Calculated properties

1. GaAlAs2:Be (P-4m2, [Be] = 3.4×10²⁰ cm⁻³, 3.12% of Al sites), ordered alloy, periodically repeated neutral dopants, lattice constants fixed at the undoped r2SCAN values: r2SCAN meta-GGA (remark: not checked against measurements) spin-orbit-induced change in the band-filling energy E_v − E_F of the undoped host at equivalent rigid-band hole doping 0.074 eV
2. InAs:Ca (F-43m, N_Ca = 2.8×10²⁰ cm⁻³, 1.56% of In sites), periodic dopants (q = 0), undoped r2SCAN+rVV10 cell: r2SCAN meta-GGA (remark: not checked against measurements) spin-orbit-induced change in the band-filling energy E_v − E_F of the undoped host at equivalent rigid-band hole doping 0.083 eV
3. cubic SrTiO3 (Pm-3m) with Ta on 12.5% of the Ti sites (2.1×10²¹ cm⁻³), periodic array of neutral dopants, at the undoped r2SCAN lattice: r2SCAN meta-GGA (remark: not checked against measurements; forms that distort the whole host were lower) SOC correction to E_F − E_C in a rigid-band model of the pristine host at equal electron density 0.010 eV
4. InN (P63mc) with S on 2.78% of the N sites (8.9×10²⁰ cm⁻³), periodic array of neutral dopants, at the undoped r2SCAN lattice: r2SCAN meta-GGA (remark: not checked against measurements) SOC correction to E_F − E_C in a rigid-band model of the pristine host at equal electron density -0.002 eV
5. Be-substituted 4H-SiC (P63mc, 2.78% of Si atoms replaced, dopant density 1.3×10²¹ cm⁻³), neutral dopant array, 4 C nearest neighbours, h site, unrelaxed cell (undoped r2SCAN lattice), site symmetry 3m: r2SCAN meta-GGA (remark: not checked against measurements; another form is close in energy, and other methods may prefer it) spin-orbit-induced change in the band-filling energy E_v − E_F of the undoped host at equivalent rigid-band hole doping 0.004 eV
6. SiGe (F-43m) with Zn on 1.56% of the Si sites (3.7×10²⁰ cm⁻³), ordered alloy, periodic array of neutral dopants, at the undoped r2SCAN lattice: r2SCAN meta-GGA (remark: not checked against measurements) spin-orbit-induced change in the band-filling energy E_v − E_F of the undoped host at equivalent rigid-band hole doping 0.055 eV